The (11-20) surface of AuAg3In (space group R3m) (10.4 Å film) was studied in GGA-PBEsol, where its work function equals 4.26 eV.

N-site C (CN) (site 2 of 2) in Sc₅ZrN₆ (space group C2/m, monoclinic) (1/18 substitution) was studied in r2SCAN meta-GGA, where its density of states within about 0.4 eV of the Fermi level equals 0.098 states/eV per atom.

BaMoFeP₂ (space group I-4m2, tetragonal) was studied in r2SCAN meta-GGA, where its net moment equals 0.49 μB/atom.

Within HSE03, the (100) surface of CaAl2Te4 (space group P4/nbm) (4.0 Å film) is found to have an electron affinity of 3.27 eV.

SiN2 (space group Pa-3) was studied in DD-r²SCANH, where its computed widest gap near the Fermi level equals 7.376 eV and its computed gap between filled and empty levels equals 7.376 eV.

Within r2SCAN meta-GGA, Ca4YSe5 (space group I4/m) is found to have a density of states within about 0.4 eV of the Fermi level of 0.245 states/eV per atom.

Cl substituting for F (site 2 of 3) in CrF5 (space group C2/c) (1 in 30) was studied in rVV10, where its net spin moment of the cell equals 6 μB and its largest spin moment on one atom equals 0.876 μB.

BaCu₂Si (space group Pmmn, orthorhombic) was studied in PET-OMat-S (machine-learned potential), where its volume equals 21.5 Å³/atom.